Crystal  Symmetry  System  Functional  Remark  Result
sinoite (Si2N2O)  -  pair made of substitutional boron on the silicon site and substitutional carbon on the nitrogen site, in its lowest form at each charge  r2SCAN  the pair may not be bound; not checked against measurements  minimum principal component of the elastic dipole tensor, charge state -2, Fermi level at the valence band maximum (positive for expansion) -0.3 eV; intermediate principal double-force moment of the defect (elastic dipole, positive = expansive), charge -2, Fermi level at the top of the valence band 3.9 eV; maximum principal elastic dipole, charge -2, E_F − E_VBM = 0 (positive for expansion) 4.9 eV
16-formula-unit rock-salt MgO supercell with 1 Zr_Mg and 2 Li_Mg  -  lowest arrangement found, stress-free, space group Cm, pseudocubic axes a ≤ b ≤ c  LDA  the same calculation in r2SCAN+rVV10 missed its lab check  ω_soft (E ∥ a) 398 cm-1; ω_soft (E ∥ b) 321 cm-1; frequency of the c-polarised soft phonon 325 cm-1; fractional soft-mode contribution to ε_ion along a 0.10; fraction of the b-axis ionic permittivity due to the soft mode 0.14; soft-mode dielectric strength normalised to the sum over all polar phonons (E ∥ c) 0.17
monoclinic ZrO2  -  pair made of substitutional carbon on the oxygen site and substitutional carbon on the oxygen site, charge +1, spin 1/2, on the O site with 3 Zr at a mean 2.09 Å and the O site with 3 Zr at a mean 2.09 Å, about C1 symmetry, nucleus: O with 4 Zr at 2.16 to 2.28 Å, 2.97 Å from the atom with the most spin  PBEsol on HSE06 geometries  -  isotropic hyperfine parameter a for ¹⁷O -3.04 MHz; uniaxial hyperfine constant b of the oxygen-17 nucleus (A∥ = a + 2b) -3.42 MHz; C_Q(¹⁷O) 0.51 MHz; atomic spin population (Voronoi partitioning) 0.027 electrons
reaction Ti(N(CH3)2)4(g) + 3/2 SiH3Cl(g) → TiSi(s) + 1/2 SiHCl3(g) + 4 CH3NCH2(g) + 4 H2(g)  -  -  ωB97M(2) with measured sublimation enthalpies and rev-vdW-DF2's formation energy of the solid  the same calculation in ωB97M-V missed its lab check  298 K reaction enthalpy 3.96 eV
β-Si3N4(0001) with 6.0 NH2 and 6.0 NH per nm²  -  etch step (*N)2(*NH)Si(NH2) + HF(g) + H2O(g) → (*N)2(*NH)SiF + H2O(g) + NH3(g) (HF replacing NH2, with H2O as the proton's relay), 1.50 nm² cell  RPBE//r²SCAN+rVV10  not checked against measurements  co-adsorption energy of both molecules before reaction (negative if bound) -0.67 eV; energy of the separated products relative to the separated reactants -1.14 eV; reaction energy before product desorption, relative to the separated reactants -1.39 eV; total desorption energy of both gaseous products 0.24 eV
vacant O site near the interface of La-doped HfO2/SiO2 on Si(001)  -  1.0 Å into the amorphous HfO2 from interface 2, the first interface of SiO2 with HfO2, total charge 0, reaction: the O vacancy + H2 → 2 H on its cations  r²SCAN+rVV10 + transition-state theory with a kT/h prefactor  one path at one site in one model; not checked against measurements  log₁₀ of the forward reaction rate (s⁻¹) including zero-point energy at 125 °C 8.6; log₁₀ of the forward reaction rate (s⁻¹) including zero-point energy at 400 °C 10.6; log10 of the ZPE-corrected reverse rate constant in s⁻¹ at 125 °C 0.6; log10 of the ZPE-corrected reverse rate constant in s⁻¹ at 400 °C 5.8
β-Ga2O3  -  pair made of substitutional germanium on the gallium site and the oxygen self-interstitial, charge 0, spin 1/2, on the Ga site with 4 O at a mean 1.84 Å, about C1 symmetry, nucleus: Ga with 6 O at 1.93 to 2.07 Å, 2.89 Å from the atom with the most spin  r²SCAN on HSE06 geometries  this charge is never the stable one  ⁶⁹Ga nuclear quadrupole coupling eQV_zz/h -11.6 MHz; atomic spin population (Voronoi partitioning) -0.004 electrons
zinc-blende GaAs  F-43m  B on Ga's site next to a vacancy of Ga, charge -1, Cs symmetry, local vibrational mode: the 2nd highest of 3  HSE06 at r²SCAN's lattice  -  harmonic vibrational frequency (64-site supercell, single k-point) 516 cm-1